- a-Tm2O3/InP stack: r²SCAN (remark: a learned potential made the glass; this method failed its lab check) density of the dielectric 8.942 g/cm³, optical dielectric constant of the insulator 3.737
- a-HfO2/AlGaAs2 stack: r²SCAN (remark: a learned potential made the glass; this method failed its lab check) density of the dielectric 8.912 g/cm³, optical dielectric constant of the insulator 4.128
- a-HfZnO3/4H-SiC stack: r²SCAN (remark: a learned potential made the glass) density of the dielectric 7.639 g/cm³, optical dielectric constant of the insulator 3.989
- amorphous B0.8Ge0.2O1.6 on Si: r²SCAN (remark: a learned potential made the glass; this method failed its lab check) density of the dielectric 2.044 g/cm³, optical dielectric constant of the insulator 2.059